{"compound": "hydroxylated α-Al2O3(0001) surface with 15.3 bridging OH groups per nm²", "system": "band of the O-H stretch of weakly hydrogen-bonded OH bonded to two Al (one mode per cell) at the reacting site before the step O-MoCl4* + H2O → O-MoCl3(OH)* + HCl (earlier: MoCl5 binds at O-H and loses Cl as HCl), lateral cell size 1.4 nm²", "method": "PBEsol", "mean length of the stretching bonds [Å]": 0.977}
{"compound": "clean monoclinic HfO2(-111) slab", "system": "Hf atom (in C4H12HfN2; bonded to 2 N, and to 3 O of the surface) of the adsorbed product of the step Hf(NMe2)3* → Hf(NMe2)2* + NMe2* (earlier: Hf(NMe2)4 dissociates at its bond to NMe2), surface coverage 0.76 nm⁻²", "method": "r2SCAN ΔSCF on r2SCAN+rVV10 geometries", "remark": "not checked against measurements; the product may have lower forms; less sure for a transition metal in a compound", "core-level Hf 4f7/2 binding-energy shift (relative to Hf bonded to 4 N in gaseous Hf(NMe2)4) [eV]": 0.62, "initial-state part of the Hf 4f7/2 shift (relative to Hf bonded to 4 N in gaseous Hf(NMe2)4) [eV]": 1.51, "final-state (screening) part of the Hf 4f7/2 shift (relative to Hf bonded to 4 N in gaseous Hf(NMe2)4) [eV]": -0.89}
{"compound": "Ta2N", "space_group": "P-3m1", "system": "free-standing 1.96 nm thick (0001) film, 12 atomic layers, both faces Ta-terminated and cut 1.26 Å above the next N layer", "method": "PBEsol on rescaled r2SCAN geometries", "remark": "this method missed its lab check on elements' work functions", "work function [eV]": 5.00}
{"compound": "CCCCC(ads) → CCC(ads) + C2(ads) on Al/Cu-terminated θ CuAl2(101)", "method": "rev-vdW-DF2", "C-C distance in the transition state (breaking bond) [Å]": 1.97, "magnitude of the transition state's imaginary frequency (rigid slab) [cm-1]": 430, "net Bader charge on the adsorbate in the transition state [e]": -3.97, "zero-point correction to the forward barrier [eV]": -0.07}
{"compound": "diamond (C)", "system": "B_{C}–Mg_{C}, charge +1, spin 1, about C3v symmetry, nucleus: C with 4 C at 1.53 to 1.54 Å, 3.74 Å from the atom with the most spin, mean of 6 alike", "method": "HSE06", "isotropic ¹³C hyperfine coupling a [MHz]": 2.28, "axial ¹³C hyperfine coupling b (A∥ = a + 2b) [MHz]": 0.75, "net spin on the atom (in its Voronoi cell) [electrons]": 0.009, "net s spin on the atom (in its PAW sphere) [electrons]": 0.001, "net p spin on the atom (in its PAW sphere) [electrons]": 0.006}
{"compound": "aqueous conversion of [RuO2(C4H4O6)(H2O)] (trigonal bipyramidal, triplet, ligand bound by 1 alcohol O and 1 carboxyl O, protonated at alcohol O and carboxyl O) to [RuO(C4H4O6)(OH)2] (square pyramidal, singlet, ligand bound by 2 alcohol O, protonated at carboxyl O ×2)", "system": "balanced by liquid water; ligand, in any protonation state: L-tartrate", "method": "PBE0-D3(BJ)/SMD//B3LYP-D4 with no outer waters", "remark": "not checked against measurements", "standard Gibbs energy change at 25 °C [kJ/mol]": -13.2}
{"compound": "the aqueous oxidation of the Si-Si bond of SiH(SiH3)F-SiH3 (a cluster model of silicon) by H2O2 with HCl", "system": "3 further explicit waters, etchant at 1 mol/L, its parts already together, an alternative to the lowest path found, one-step oxidation", "method": "DLPNO-CCSD(T)/CBS//B3LYP-D4 plus ωB97M-V/SMD solvation", "remark": "this method missed its lab check", "Gibbs energy barrier at 25 °C (largest rise from the reactants or any minimum reached first) [kJ/mol]": 100.9}
{"compound": "O-O-bond-conserving cleavage of the Si-N bond of Si(NH2)(OH)2-NHSiH3 by anionic HO2⁻ in water (cluster model of silicon nitride)", "system": "3 additional explicit water molecules, 1 M etchant, associative mechanism", "method": "ωB97M-V/SMD//B3LYP-D4", "remark": "this method missed its lab check; the change with temperature is unreliable; a deeper minimum may come first, from which it would be higher; ωB97M-V's Si-N barriers are far below those from measured etch rates", "Gibbs energy barrier at 80 °C (largest rise from the reactants or any minimum reached first) [kJ/mol]": 51.0, "log10 of the Eyring rate per bond in s⁻¹ (80 °C, 1 mol/L of etchant)": 5.3}
{"compound": "m-O2Zr", "system": "Si_{Zr}–Sr_{Zr}, charge -1, spin 1/2, about C1 symmetry, nucleus: Sr with 8 O at 2.27 to 3.05 Å, part of the defect, 4.59 Å from the atom with the most spin", "method": "PBEsol on HSE06 geometries", "remark": "this charge is never the stable one", "quadrupole coupling eQVzz/h of ⁸⁷Sr [MHz]": 90.6, "net spin on the atom (in its Voronoi cell) [electrons]": 0.008}
{"compound": "gaseous WPhF5", "system": "name: pentafluoro(phenyl)tungsten", "method": "G0W0@ωB97X-D3(BJ)//ωB97X-D3(BJ)", "remark": "not checked against measurements", "binding energy of occupied level 13 (counted from the highest, with levels of like energy grouped) [eV]": 16.0, "binding energy of occupied level 14 (counted from the highest, with levels of like energy grouped) [eV]": 16.8, "binding energy of occupied level 15 (counted from the highest, with levels of like energy grouped) [eV]": 17.2, "binding energy of occupied level 16 (counted from the highest, with levels of like energy grouped) [eV]": 17.9, "binding energy of occupied level 17 (counted from the highest, with levels of like energy grouped) [eV]": 18.1, "binding energy of occupied level 18 (counted from the highest, with levels of like energy grouped) [eV]": 18.6}
{"compound": "diamond-cubic Si (Fd-3m) with 3.12% of its atoms replaced by Be (1.5×10²¹ cm⁻³)", "system": "periodic neutral impurities, r2SCAN lattice of the undoped host, spin-orbit coupling neglected", "method": "r2SCAN", "remark": "not checked against measurements", "shift of the valence band edge on doping (aligned at the host's cores) [eV]": 0.332, "spectral weight kept by the valence band edge [%]": 91, "share of the valence band edge on Be [%]": 7.0, "shift of the conduction band edge on doping (aligned at the host's cores) [eV]": 0.190, "spectral weight kept by the conduction band edge [%]": 98, "share of the conduction band edge on Be [%]": 1.1}
{"compound": "self-trapped holes (a peroxide at charge +2) in amorphous In-Ga oxide (In:Ga = 1:5)", "system": "averaged over sites at the valence band maximum", "method": "HSE06", "remark": "a learned potential made the glass; not checked against measurements, and a related check on crystals missed", "transition level below conduction band (+2/0) [eV]": 2.11, "transition level above valence band (+2/0) [eV]": 0.99}
{"compound": "H diffusion along the (21-31) twin boundary in hcp Ru", "method": "r2SCAN", "remark": "this method missed its lab check", "migration barrier of the interstitial H (along [-12-1-3]) [eV]": 0.20, "migration barrier of the interstitial H (in the plane, perpendicular to [-12-1-3]) [eV]": 0.69}
{"compound": "OH-terminated α-cristobalite SiO2(101), 4.9 single SiOH/nm²", "system": "reaction O-Ni(iPr-amd)* + N2H4 → O-Ni(NHNH2)* + HiPr-amd (co-reactant's ligand exchange; following O-H* + Ni(iPr-amd)2 → O-Ni(iPr-amd)* + HiPr-amd; the grafted Ni is bonded to one O and one OH of the surface; iPr-amd = N,N'-diisopropylacetamidinato), 1.63 nm² slab cell", "method": "rev-vdW-DF2//r2SCAN+rVV10", "remark": "r2SCAN+rVV10 missed its lab check on barriers; a higher saddle may lie on the way; a spin crossing wasn't calculated; the reference surface isn't in its lowest form; the reference surface relaxed to a lower form; the surface rearranged as it relaxed", "activation barrier (from the adsorbed state) [eV]": 0.82, "transition-state energy (relative to the separated reactants) [eV]": -0.97, "reverse barrier (from the adsorbed products) [eV]": 0.21}
{"compound": "C-type dysprosium(III) oxide", "system": "Ag incorporated on the Dy sublattice, substitutional site 8a, coordination number 6 with O ligands, mean bond length at the site 2.28 Å", "method": "r2SCAN with HSE06 band edges", "zero phonon line (electron capture at charge -1) [eV]": 2.84, "relaxation energy (electron capture at charge -1) [eV]": 1.08, "mean phonon energy (electron capture at charge -1) [meV]": 51, "lower bound on the Huang Rhys factor (electron capture at charge -1)": 21.1, "classical barrier to nonradiative capture (electron capture at charge -1) [eV]": 0.72, "emission width at 300 K (electron capture at charge -1) [eV]": 0.64}
{"compound": "N on O's site with added H near the interface of amorphous Al2O3 on amorphous InGa3Zn2O8", "system": "0.2 Å into the amorphous InGa3Zn2O8 from interface 1", "method": "r2SCAN", "remark": "one site in one model; the passivant doesn't stay bonded at the defect; its depth differs with its charge; not checked against measurements", "binding energy (positive if bound) relative to a free H atom (charge +1 before and after) [eV]": 3.83}
{"compound": "AlAs", "space_group": "F-43m, No. 216", "system": "full screw dislocation, Burgers vector 1/2⟨110⟩, line along ⟨110⟩, core structure: shuffle set, in the middle of a six-membered ring, dipole array with cores 20 Å apart", "method": "r2SCAN", "remark": "not checked against measurements", "smallest bond angle (at the core) [degrees]": 90, "largest bond angle (at the core) [degrees]": 131, "lowest change in an atom's Voronoi volume from the bulk (at the core) [%]": -2.4, "highest change in an atom's Voronoi volume from the bulk (at the core) [%]": 1.1}
{"compound": "hafnon (HfO4Si)", "system": "Y_{Hf}–V_{O}, charge -1, atom: Y with 7 O at 2.22 to 2.40 Å, part of the defect", "method": "r2SCAN ΔSCF", "remark": "such values missed their lab check, which had only other elements", "core-level Y 3d binding-energy shift (relative to Y on Hf's site at charge -1) [eV]": 0.12, "initial-state part of the Y 3d shift (relative to Y on Hf's site at charge -1) [eV]": 0.36, "final-state (screening) part of the Y 3d shift (relative to Y on Hf's site at charge -1) [eV]": -0.24}
{"compound": "nitrided SiO2/4H-SiC (polar faces)", "system": "N atom (bonded to 1 H at 1.02 Å and 3 Si at 1.87 to 1.94 Å; bonded to the added H; 1.0 Å into the 4H-SiC from the interface at the C face (000-1) of 4H-SiC) at interstitial H (charge +1; at the interface at the C face (000-1) of 4H-SiC) in a stack", "method": "PBEsol ΔSCF on HSE06 geometries", "remark": "atoms' shifts narrowly missed their lab check; one small model of the interface", "core-level N 1s binding energy (from the valence band maximum of 4H-SiC, calibrated to one measured line) [eV]": 399.28}
{"compound": "gaseous Hf(iPr)(OMe)3", "system": "name: isopropyltrimethoxohafnium", "method": "binary-encounter-Bethe (BEB) theory on G0W0 levels//ωB97X-D3(BJ)", "remark": "not checked against measurements", "peak total electron-impact ionization cross section [Å²]": 29.0, "electron energy at the peak of the ionization cross section [eV]": 76}
{"compound": "interstitial Li near the interface of amorphous Al2O3 on amorphous InGaZn4O7", "system": "1.3 Å into the amorphous Al2O3 from interface 1, bonded to 4 O at charge +1, Fermi level at the VBM of amorphous InGaZn4O7, against bcc Li", "method": "r2SCAN", "remark": "one site in one model; not checked against measurements", "formation energy (charge +1) [eV]": -3.64}
{"compound": "inward diffusion of N at the Co/Si-terminated CoSi(100) surface", "system": "1.3 N atoms/nm², from its most stable site up to 2.15 Å deep to that 2.15 to 4.3 Å deep", "method": "rev-vdW-DF2", "remark": "not checked against measurements; a lower route may have been missed", "overall barrier (without zero-point energy) [eV]": 1.69, "zero-point correction to the barrier [eV]": -0.03, "rate prefactor (300 °C) [s⁻¹]": 9.5e+12}
{"compound": "AlN", "system": "Co_{Al} defect, charge 0, spin 2, about Cs symmetry, nucleus: Al with 4 N at 1.88 to 1.90 Å, 3.13 Å from the atom with the most spin, mean of 2 alike", "method": "PBEsol on HSE06 geometries", "remark": "not a gapped ground state in this method", "quadrupole coupling eQVzz/h of ²⁷Al [MHz]": 1.38, "net spin on the atom (in its Voronoi cell) [electrons]": 0.013}
{"compound": "MgO", "system": "Sc_{Mg}–Sc_{Mg}, charge +1, spin 1/2, about D2h symmetry, nucleus: O with 5 Mg at 2.09 to 2.13 Å and 1 Sc at 2.17 Å, 2.17 Å from the atom with the most spin, mean of 4 alike", "method": "r2SCAN on HSE06 geometries", "remark": "in a test radical the isotropic part was over 25% off the all-electron value", "isotropic ¹⁷O hyperfine coupling a [MHz]": -1.40, "axial ¹⁷O hyperfine coupling b (A∥ = a + 2b) [MHz]": -1.89}